Computed values

beta-gallium(III) oxide in C2/m, C–Zr complex (CO–ZrGa), charge -1, on the Ga site with 6 O at 1.94 to 2.08 Å and the O site with 4 Ga at 1.87 to 2.08 Å; r2SCAN; Ga Bader charge (one atom, 2.6 Å from the defect center): 1.68 e; q_Bader(O) averaged over 2 atoms 3.1 Å from the defect center: -1.31 e; q_Bader(O) averaged over 3 atoms 3.2 Å from the defect center: -1.31 e; q_Bader(O) averaged over 2 atoms 3.8 Å from the defect center: -1.31 e; O Bader charge (one atom, 4.0 Å from the defect center): -1.31 e